Computed values

lithium barium arsenide Li₂BaAs₂ in I4/mmm, No. 139, (100) surface, slab thickness = 13.5 Å; MS2; E_vac − E_CBM 2.24 eV
B₂NP in P4̄m2, No. 115, (100) surface, slab thickness = 10.1 Å; BEEF-vdW; E_vac − E_CBM 5.12 eV